DFT results

tetragonal Nb8PdSi2Sb4 (I-42m, tetragonal)
functional: r²SCAN
formation energy from the elements: -0.5 eV atom⁻¹

monoclinic MgPdP (P21/m, monoclinic)
functional: r²SCAN
formation energy from the elements: -0.7 eV atom⁻¹

monoclinic La4AuPS2 (P2/m, monoclinic)
functional: r2SCAN+rVV10
formation energy from the elements: -1.9 eV atom⁻¹

SrCo2(PO4)2 (P-1)
functional: r2SCAN+U
formation energy from the elements: -2.4 eV atom⁻¹

rhombohedral LiIn2PaS6 (R3, rhombohedral)
functional: r²SCAN
formation energy from the elements: -1.2 eV atom⁻¹

SrNi2TeO6 (R3)
functional: r2SCAN+U
formation energy from the elements: -1.7 eV atom⁻¹

tetragonal Ra2OsO4 (I4/mmm, tetragonal)
functional: r²SCAN
formation energy from the elements: -2.1 eV atom⁻¹

rhombohedral NbCo2Ni (R-3m, rhombohedral)
functional: r²SCAN
formation energy from the elements: -0.1 eV atom⁻¹